Calculations on tetragonal lanthanum yttrium nitride (LaYN2) [P4/mmm] with DFT-HSE06 (remark: doubtful: it includes the strain energy of another functional's geometry) yield an energy of mixing from LaN and YN in the Fm-3m structure of 94.04 meV/atom.